ordered GaTe0.25Se0.5S0.25 in P3m1, trigonal; SevenNet-l3i5+D3(BJ) (machine-learned potential); VRH shear modulus G: 10.98 GPa; isotropic Young's modulus in the Voigt–Reuss–Hill (VRH) scheme: 29.21 GPa; elastic stiffness coefficient c11: 62.88 GPa; elastic stiffness coefficient c12: 27.25 GPa; elastic stiffness coefficient c13: 13.14 GPa; elastic stiffness coefficient c33: 38.04 GPa
ordered TiSi0.5Ge0.5 in P2/m, monoclinic; PET-OMAD-S (machine-learned potential); VRH shear modulus G: 40.04 GPa; isotropic Young's modulus in the Voigt–Reuss–Hill (VRH) scheme: 108.6 GPa
V3CrO8 in Cmmm, orthorhombic; MACE-MPA-0 (machine-learned potential); VRH shear modulus G: 79.45 GPa; isotropic Young's modulus in the Voigt–Reuss–Hill (VRH) scheme: 210.6 GPa
CoPt2Cu in Pmmm; EAM (force field); VRH shear modulus G: 59.70 GPa; isotropic Young's modulus in the Voigt–Reuss–Hill (VRH) scheme: 163.9 GPa; Poisson's ratio (Hill): 0.373; v_L (polycrystal): 4.218 km/s; transverse sound velocity v_t of the polycrystalline aggregate: 1.898 km/s; Θ_D (elastic): 272.1 K
ordered MgS0.5Se0.5 in P3m1, trigonal; LDA; VRH shear modulus G: 15.66 GPa; isotropic Young's modulus in the Voigt–Reuss–Hill (VRH) scheme: 42.84 GPa; elastic stiffness coefficient c11: 78.93 GPa; elastic stiffness coefficient c12: 47.48 GPa; elastic stiffness coefficient c13: 41.75 GPa
MnCuZnAl in P4mm, tetragonal; MACE-MPA-0 (machine-learned potential); VRH shear modulus G: 51.63 GPa; isotropic Young's modulus in the Voigt–Reuss–Hill (VRH) scheme: 135.4 GPa; elastic stiffness coefficient c11: 199.0 GPa; elastic stiffness coefficient c12: 54.02 GPa; elastic stiffness coefficient c13: 109.9 GPa; elastic stiffness coefficient c33: 134.6 GPa
FeCo2Ni in I4/mmm, tetragonal; SevenNet-l3i5 (machine-learned potential); VRH shear modulus G: 95.37 GPa; isotropic Young's modulus in the Voigt–Reuss–Hill (VRH) scheme: 247.7 GPa; elastic stiffness coefficient c11: 261.5 GPa; elastic stiffness coefficient c12: 200.2 GPa; elastic stiffness coefficient c13: 152.3 GPa; elastic stiffness coefficient c33: 312.8 GPa
Na2CaZrO4 in P-1, triclinic; MACE-MPA-0+D3(BJ) (machine-learned potential); VRH shear modulus G: 60.17 GPa; isotropic Young's modulus in the Voigt–Reuss–Hill (VRH) scheme: 147.3 GPa; maximum zone-centre vibrational frequency of the computational cell: 600.2 cm-1; relative energy vs. C2/m ordering: -11.66 meV/atom
W2Ti2Si3Ge in Pmm2; PET-OMat-S (machine-learned potential); VRH shear modulus G: 73.05 GPa; isotropic Young's modulus in the Voigt–Reuss–Hill (VRH) scheme: 191.3 GPa
HfNbO4 in Pc, monoclinic; MACE-MPA-0 (machine-learned potential); VRH shear modulus G: 85.54 GPa; isotropic Young's modulus in the Voigt–Reuss–Hill (VRH) scheme: 226.9 GPa; Poisson's ratio (Hill): 0.326; v_L (polycrystal): 6.284 km/s; transverse sound velocity v_t of the polycrystalline aggregate: 3.191 km/s; Θ_D (elastic): 478.0 K
Ca8ZnSnO10 in R-3m, rhombohedral; MACE-MPA-0 (machine-learned potential); VRH shear modulus G: 51.96 GPa; isotropic Young's modulus in the Voigt–Reuss–Hill (VRH) scheme: 134.4 GPa; elastic stiffness coefficient c11: 179.6 GPa; elastic stiffness coefficient c12: 81.58 GPa; elastic stiffness coefficient c13: 60.79 GPa; elastic stiffness coefficient c33: 211.6 GPa
Ni7Al2Si2 in P-6m2, hexagonal; PET-OMat-S (machine-learned potential); VRH shear modulus G: 62.98 GPa; isotropic Young's modulus in the Voigt–Reuss–Hill (VRH) scheme: 168.3 GPa; elastic stiffness coefficient c11: 286.7 GPa; elastic stiffness coefficient c12: 176.5 GPa; elastic stiffness coefficient c13: 84.13 GPa; elastic stiffness coefficient c33: 286.8 GPa
Ba3SiS in Pm-3m, cubic; GGA-PBE (remark: doubtful); VRH shear modulus G: 15.52 GPa; isotropic Young's modulus in the Voigt–Reuss–Hill (VRH) scheme: 39.12 GPa; elastic stiffness coefficient c11: 71.53 GPa; elastic stiffness coefficient c12: 5.02 GPa; elastic stiffness coefficient c44: 8.80 GPa; Poisson's ratio (Hill): 0.260
AgCo3 in Pmmm, orthorhombic; PET-OMat-S (machine-learned potential); VRH shear modulus G: 60.01 GPa; isotropic Young's modulus in the Voigt–Reuss–Hill (VRH) scheme: 157.9 GPa; Poisson's ratio (Hill): 0.316; v_L (polycrystal): 4.902 km/s; transverse sound velocity v_t of the polycrystalline aggregate: 2.543 km/s; Θ_D (elastic): 362.9 K
LaSc2N3 in P-3m1, trigonal; PET-OMat-S (machine-learned potential); VRH shear modulus G: 100.4 GPa; isotropic Young's modulus in the Voigt–Reuss–Hill (VRH) scheme: 247.6 GPa; elastic stiffness coefficient c11: 268.4 GPa; elastic stiffness coefficient c12: 86.99 GPa; elastic stiffness coefficient c13: 86.69 GPa; elastic stiffness coefficient c33: 343.6 GPa
BaBr2 in P-62m, hexagonal, lattice fixed to that of BaCl2; GGA-PBEsol; VRH shear modulus G: 21.04 GPa; isotropic Young's modulus in the Voigt–Reuss–Hill (VRH) scheme: 56.64 GPa; elastic stiffness coefficient c11: 90.07 GPa; elastic stiffness coefficient c12: 49.23 GPa; elastic stiffness coefficient c13: 50.62 GPa
Sr3ZnO4 in Pm-3m, cubic; rigid-ion Morse (force field); VRH shear modulus G: 46.04 GPa; isotropic Young's modulus in the Voigt–Reuss–Hill (VRH) scheme: 116.3 GPa; elastic stiffness coefficient c11: 177.1 GPa; elastic stiffness coefficient c12: 34.03 GPa; elastic stiffness coefficient c44: 34.02 GPa; Poisson's ratio (Hill): 0.263
MgNiF4 in Cmmm; PET-OMat-S (machine-learned potential); VRH shear modulus G: 38.89 GPa; isotropic Young's modulus in the Voigt–Reuss–Hill (VRH) scheme: 103.2 GPa
Pd3Au5 in P4mm, tetragonal; EAM (force field); VRH shear modulus G: 34.43 GPa; isotropic Young's modulus in the Voigt–Reuss–Hill (VRH) scheme: 96.95 GPa; elastic stiffness coefficient c11: 231.3 GPa; elastic stiffness coefficient c12: 130.4 GPa; elastic stiffness coefficient c13: 163.6 GPa; elastic stiffness coefficient c33: 200.3 GPa
Sn5C3Ge2 in P3m1, trigonal; PET-MAD-S 1.6 (machine-learned potential); VRH shear modulus G: 21.95 GPa; isotropic Young's modulus in the Voigt–Reuss–Hill (VRH) scheme: 56.74 GPa; elastic stiffness coefficient c11: 113.6 GPa; elastic stiffness coefficient c12: 54.84 GPa; elastic stiffness coefficient c13: 18.16 GPa; elastic stiffness coefficient c33: 50.95 GPa
Mg7Nb in Fm-3m, cubic; GGA-PBE; VRH shear modulus G: 29.46 GPa; isotropic Young's modulus in the Voigt–Reuss–Hill (VRH) scheme: 74.02 GPa; elastic stiffness coefficient c11: 69.45 GPa; elastic stiffness coefficient c12: 41.17 GPa; elastic stiffness coefficient c44: 47.94 GPa; Poisson's ratio (Hill): 0.256
Ta2W3Re in Cmm2; MACE-MPA-0 (machine-learned potential); VRH shear modulus G: 114.2 GPa; isotropic Young's modulus in the Voigt–Reuss–Hill (VRH) scheme: 306.2 GPa; Poisson's ratio (Hill): 0.341; v_L (polycrystal): 5.072 km/s; transverse sound velocity v_t of the polycrystalline aggregate: 2.494 km/s; Θ_D (elastic): 327.0 K
Sn2GePb in P-4m2, tetragonal; PET-MAD-S 1.6 (machine-learned potential); VRH shear modulus G: 18.32 GPa; isotropic Young's modulus in the Voigt–Reuss–Hill (VRH) scheme: 48.14 GPa; elastic stiffness coefficient c11: 71.22 GPa; elastic stiffness coefficient c12: 24.39 GPa; elastic stiffness coefficient c13: 34.66 GPa; elastic stiffness coefficient c33: 58.71 GPa
YScInN3 in Imm2; LDA; VRH shear modulus G: 110.9 GPa; isotropic Young's modulus in the Voigt–Reuss–Hill (VRH) scheme: 279.5 GPa; Poisson's ratio (Hill): 0.260; v_L (polycrystal): 7.271 km/s; transverse sound velocity v_t of the polycrystalline aggregate: 4.139 km/s